1. m-hafnium(IV) oxide, substitutional Nb on the Hf site, charge 0, spin 1/2, about C1 symmetry, nucleus: Hf with 7 O at 2.03 to 2.26 Å, 3.28 Å from the atom with the most spin: r2SCAN on HSE06 geometries net unpaired spin inside the atomic Voronoi polyhedron 0.001 electrons
2. 3C-carborundum in F-43m, substitutional B on the C site paired with substitutional B on the C site, 3C polytype, charge -1, spin 1/2, about C2v symmetry, nucleus: Si with 4 C at 1.88 to 1.89 Å, 4.79 Å from the atom with the most spin, mean of 2 alike: DD-PBE0 on HSE06 geometries net unpaired spin inside the atomic Voronoi polyhedron 0.007 electrons
3. elemental silicon-I, Bi–vacancy pair (E center), charge +1, spin 1, about Cs symmetry, nucleus: Si with 3 Si at 2.34 to 2.36 Å and 1 Bi at 2.74 Å, 4.5 Å from the atom with the most spin, mean of 2 alike: r2SCAN on HSE06 geometries (remark: the ground state is unsure) net unpaired spin inside the atomic Voronoi polyhedron 0.121 electrons
4. m-zirconium(IV) oxide, substitutional Pd on the Zr site, charge -1, spin 1/2, about C1 symmetry, nucleus: Zr with 7 O at 2.00 to 2.32 Å, 3.94 Å from the atom with the most spin: r2SCAN on HSE06 geometries net unpaired spin inside the atomic Voronoi polyhedron 0.012 electrons
5. alpha-aluminum(III) oxide, substitutional C on the O site paired with substitutional Mg on the Al site, charge 0, spin 1/2, about C1 symmetry, nucleus: Al with 5 O at 1.79 to 2.06 Å and 1 C at 2.00 Å, 2.0 Å from the atom with the most spin: DFT-HSE06 net unpaired spin inside the atomic Voronoi polyhedron 0.026 electrons, local s-channel spin population (PAW-sphere projection) 0.002 electrons, atomic p spin population ρ_p (PAW sphere) 0.008 electrons, d-orbital spin population in the atom's PAW sphere 0.008 electrons